the reaction PF* → F* + P* on Mo(110); harmonic transition-state theory on r²SCAN+rVV10//rev-vdW-DF2 (remark: the same calculation in rev-vdW-DF2 missed its lab check on barriers); log10 of the forward rate constant in s⁻¹ (200 °C) 6.3; log10 of the forward rate constant in s⁻¹ (300 °C) 7.4; log10 of the forward rate constant in s⁻¹ (400 °C) 8.2; log10 of the backward rate constant in s⁻¹ (300 °C, per site at unit coverages) -3.0
the reaction CH3C(O)NCH2* + O* → CH3C(O)NCH* + OH* on Ru(0001); harmonic transition-state theory on rev-vdW-DF2 (remark: this method missed its lab check on barriers); log10 of the forward rate constant in s⁻¹ (200 °C, per site at unit coverages) -2.7; log10 of the forward rate constant in s⁻¹ (300 °C, per site at unit coverages) 0.1; log10 of the forward rate constant in s⁻¹ (400 °C, per site at unit coverages) 2.1; log10 of the backward rate constant in s⁻¹ (300 °C, per site at unit coverages) 5.4
surface reaction CH3NC(CH3)O_ads → CH3C(O)NCH2_ads + H_ads on single-crystal Ir(111); harmonic transition-state theory on RPBE//rev-vdW-DF2; log10 of the forward rate constant in s⁻¹ (200 °C) 2.8; log10 of the forward rate constant in s⁻¹ (300 °C) 4.4; log10 of the forward rate constant in s⁻¹ (400 °C) 5.6; log10 of the backward rate constant in s⁻¹ (300 °C, per site at unit coverages) 5.7
surface reaction SiF3_ads → SiF2_ads + F_ads on single-crystal Rh(111); harmonic transition-state theory on optB88-vdW//rev-vdW-DF2 (remark: the same calculation in rev-vdW-DF2 missed its lab check on barriers); log10 of the forward rate constant in s⁻¹ (200 °C) -1.8; log10 of the forward rate constant in s⁻¹ (300 °C) 0.8; log10 of the forward rate constant in s⁻¹ (400 °C) 2.6; log10 of the backward rate constant in s⁻¹ (300 °C, per site at unit coverages) 9.7